organosilicate glass (SiCOH) in porous form (methyl:Si = 2:3, cell formula Si27C18O45H54), one H2O molecule, transition-state structure in one cell's limiting constriction, whose centre lies 2.07 Å from the nearest atom of the undistorted network, shortest contact 1.98 Å from guest H to host O | r2SCAN+rVV10 (remark: the glass is a bond-switching model) | 7th highest harmonic normal-mode frequency of the gas species with the glass network fixed: 200 cm⁻¹ | 8th highest harmonic normal-mode frequency of the gas species with the glass network fixed: 150 cm⁻¹
SiO2 with an amorphous structure, one CH4 molecule, transition-state structure in the ring of 7 Si and 7 O forming one cell's limiting constriction, whose centre lies 2.26 Å from the nearest atom of the undistorted network, shortest contact 2.13 Å from guest H to host O | r2SCAN+rVV10 (remark: a learned potential made the glass) | 7th highest harmonic normal-mode frequency of the gas species with the glass network fixed: 1370 cm⁻¹ | 8th highest harmonic normal-mode frequency of the gas species with the glass network fixed: 1340 cm⁻¹ | 9th highest harmonic normal-mode frequency of the gas species with the glass network fixed: 1320 cm⁻¹ | 10th highest harmonic normal-mode frequency of the gas species with the glass network fixed: 600 cm⁻¹ | 11th highest harmonic normal-mode frequency of the gas species with the glass network fixed: 450 cm⁻¹ | 12th highest harmonic normal-mode frequency of the gas species with the glass network fixed: 370 cm⁻¹
Si28B6P4O75 model of BPSG with three B and two P for every 14 Si, one Kr atom, static, min.-energy site, 1 cell, d(center–nearest atom) = 2.98 Å in pristine glass, min. contact d(Kr···O) = 3.12 Å | r2SCAN+rVV10 (remark: the glass is a bond-switching model) | highest harmonic eigenfrequency of the guest with the glass immobilised: 80 cm⁻¹ | ω_harm of the guest (2nd highest mode, fixed host): 50 cm⁻¹ | 3rd highest harmonic normal-mode frequency of the gas species with the glass network fixed: 30 cm⁻¹
SiN:H (amorphous, H content 20 at.%, model Si44N62H26), one Ne atom, at the saddle point, passing through a ring of 9 Si and 9 N at one cell's bottleneck, centered 1.43 Å from the nearest atom of the glass before gas insertion, closest approach Ne to H 1.96 Å | r2SCAN+rVV10 (remark: the glass is a bond-switching model) | highest harmonic eigenfrequency of the guest with the glass immobilised: 350 cm⁻¹ | ω_harm of the guest (2nd highest mode, fixed host): 190 cm⁻¹
amorphous Si36O75H6 cell representing SiO2 with one OH per six silicon atoms, one H2O molecule, static, min.-energy site, 1 cell, d(center–nearest atom) = 2.35 Å in pristine glass, min. contact d(O···H) = 1.59 Å | r2SCAN+rVV10 (remark: the glass is a bond-switching model) | 7th highest harmonic normal-mode frequency of the gas species with the glass network fixed: 260 cm⁻¹ | 8th highest harmonic normal-mode frequency of the gas species with the glass network fixed: 170 cm⁻¹ | 9th highest harmonic normal-mode frequency of the gas species with the glass network fixed: 80 cm⁻¹
a-SiOCN (11 at.% H, Si40O40N18C10H14 supercell), one HF molecule, transition-state structure in one cell's limiting constriction, whose centre lies 2.55 Å from the nearest atom of the undistorted network, shortest contact 2.33 Å from guest H to host O | r2SCAN+rVV10 (remark: the glass is a bond-switching model; for the intact gas, which may also react with the glass) | highest harmonic eigenfrequency of the guest with the glass immobilised: 3930 cm⁻¹ | ω_harm of the guest (2nd highest mode, fixed host): 360 cm⁻¹ | 3rd highest harmonic normal-mode frequency of the gas species with the glass network fixed: 110 cm⁻¹ | 4th highest harmonic normal-mode frequency of the gas species with the glass network fixed: 70 cm⁻¹ | 5th highest harmonic normal-mode frequency of the gas species with the glass network fixed: 60 cm⁻¹
hybrid organosilica glass (SiCOH) with CH2 substituted for one in four bridging oxygens (simulation cell Si32C16O48H32), one Ar atom, static, min.-energy site, 1 cell, d(center–nearest atom) = 2.85 Å in pristine glass, min. contact d(Ar···H) = 2.88 Å | r2SCAN+rVV10 (remark: the glass is a bond-switching model) | highest harmonic eigenfrequency of the guest with the glass immobilised: 70 cm⁻¹ | ω_harm of the guest (2nd highest mode, fixed host): 40 cm⁻¹
phosphosilicate glass (P/Si molar ratio 0.125, simulated as Si32P4O74), one NH3 molecule, at one cell's bottleneck, in a ring of 8 Si, 1 P and 9 O atoms, centred 1.62 Å from the nearest atom of the undisturbed glass, closest contact N to Si 1.88 Å, at the transition state | r2SCAN+rVV10 (remark: the glass is a bond-switching model; a lower path may be missing) | 7th highest harmonic normal-mode frequency of the gas species with the glass network fixed: 900 cm⁻¹ | 8th highest harmonic normal-mode frequency of the gas species with the glass network fixed: 770 cm⁻¹ | 9th highest harmonic normal-mode frequency of the gas species with the glass network fixed: 570 cm⁻¹ | 10th highest harmonic normal-mode frequency of the gas species with the glass network fixed: 400 cm⁻¹ | 11th highest harmonic normal-mode frequency of the gas species with the glass network fixed: 200 cm⁻¹